With r2SCAN meta-GGA, we obtain for the (101) facet of La₄Ba₂Sb₃O₂ in I4/mmm (9.7 Å film) a WF of 2.45 eV.
Calculations on the (101̄0) facet of Fe₆SiGe₂ in P6̄2m (5.6 Å film) with PBEsol+SOC yield a surface energy γ of 2.09 J m-2.
Calculations on the (110) surface of In2AlP3 in Cmc21 (4.0 Å film) with DFT-LDA yield an IP of 5.86 eV.
Calculations on the (010) facet of VNbHf₂N₄ in Cm (7.8 Å film) with r2SCAN+rVV10 yield a surface energy γ of 3.03 J m-2.
Calculations on Rh incorporated on the Ti sublattice in ramsdellite TiO₂ (1 in 8) with DFT (PBEsol) yield a lattice parameter a of 9.460 Å, a lattice parameter b of 2.954 Å, a unit-cell parameter c of 4.857 Å, an average distance from the dopant site to its 6 nearest neighbors of 1.983 Å and a change in average atomic volume of 0.214 %.
With optPBE-vdW, we obtain for I substituting for Te (site 1 of 3) in MgCd5Te6 in P-4m2 (1 in 12) (remark: doubtful: it includes the strain energy of another functional's geometry) a substitution energy of 0.45 eV.
With r2SCAN meta-GGA, we obtain for Al₈MoW₂ in C2/m (remark: doubtful: the average over energy may be far from the value at the Fermi level itself, and can even change the other way) a DOS within ~0.4 eV of EF of 0.189 states/eV per atom.
With r2SCAN-L, we obtain for Ge₃BiGaTe₆ in Cm (remark: doubtful: the average over energy may be far from the value at the Fermi level itself, and can even change the other way) a DOS within ~0.4 eV of EF of 0.343 states/eV per atom.
With optPBE-vdW, we obtain for the (010) facet of Co₂NiSe₄ in C2/m (3.5 Å film) a WF of 4.84 eV.
Calculations on BiMnAsO₅ in P1̄ with r2SCAN meta-GGA yield a calculated largest energy gap near the Fermi level of 2.139 eV and a calculated HOMO-LUMO energy gap ΔEHL of 2.139 eV.
Calculations on a nanosheet of Th₂S₂SeH₂ in R3̄m (1 layer) with optB86b-vdW yield a CBM depth below vacuum of 4.61 eV.
With r2SCAN+rVV10, we obtain for Au incorporated on the Al sublattice (site 4 of 4) in kyanite (Al₂SiO₅) (1 in 8) a total spin moment per cell of 2 μB and a maximum atom-resolved spin moment of 0.972 μB.